* amorphous 1:3:6 indium-gallium-zinc oxide, Zn atom (bonded to 4 O; 3.68 Å from the defect) at interstitial H (charge -1; as H on metal; nearest metals Zn at 1.7 Å, Ga at 1.7 Å, Zn at 2.5 Å, Zn at 2.9 Å and Zn at 3.1 Å): r2SCAN meta-GGA (remark: not checked against measurements; a learned potential made the glass; usually not the lowest form at this charge; without the cell's charged background, about 0.2 eV higher per unit of positive charge; with the core hole its sign may differ) initial-state Zn 1s core-level binding energy shift relative to the Zn average in the defect-free film -0.01 eV, initial-state chemical shift of the Zn 1s XPS binding energy from the same atom's defect-free value -0.18 eV
* amorphous In-Zn mixed oxide with a molar In-to-Zn ratio of 1:2, Zn atom (neighbours O at 1.93, 2.00 and 2.11 Å; H at 1.59 Å; nearest metal Zn at 2.68 Å; 1.59 Å from the defect) at interstitial H (charge -1; as H on metal; nearest metals Zn at 1.6 Å, Zn at 1.9 Å, In at 2.2 Å, Zn at 3.0 Å and In at 3.4 Å): r2SCAN meta-GGA (remark: not checked against measurements; a learned potential made the glass; usually not the lowest form at this charge; without the cell's charged background, about 0.2 eV higher per unit of positive charge; with the core hole its sign may differ) initial-state Zn 1s core-level binding energy shift relative to the Zn average in the defect-free film 0.89 eV, initial-state chemical shift of the Zn 1s XPS binding energy from the same atom's defect-free value 0.65 eV
* amorphous Ga-Zn mixed oxide with a molar Ga-to-Zn ratio of 1:1, Zn atom (bonded to 4 O; 3.76 Å from the defect) at an O vacancy (charge 0; the missing O was bonded to 1 Ga and 2 Zn; nearest metals Ga at 1.5 Å, Zn at 1.6 Å, Zn at 1.8 Å, Zn at 2.9 Å and Zn at 3.8 Å): r2SCAN meta-GGA (remark: not checked against measurements; a learned potential made the glass; with the core hole its sign may differ) initial-state Zn 1s core-level binding energy shift relative to the Zn average in the defect-free film -0.23 eV, initial-state chemical shift of the Zn 1s XPS binding energy from the same atom's defect-free value -0.05 eV
* amorphous 3:2:1 indium-gallium-zinc oxide, Zn atom (bonded to 4 O; to 5 O without the defect; 2.37 Å from the defect) at interstitial H (charge -1; as a hydroxyl; nearest metals Zn at 2.4 Å, Ga at 2.4 Å, Ga at 2.5 Å, Ga at 2.7 Å and In at 2.9 Å): r2SCAN meta-GGA (remark: not checked against measurements; a learned potential made the glass; metals trap two of the electrons, and in HSE06 such forms are almost never as stable as charge +1; includes a lasting rearrangement of the glass; without the cell's charged background, about 0.2 eV higher per unit of positive charge; with the core hole its sign may differ) initial-state Zn 1s core-level binding energy shift relative to the Zn average in the defect-free film 0.16 eV, initial-state chemical shift of the Zn 1s XPS binding energy from the same atom's defect-free value 0.00 eV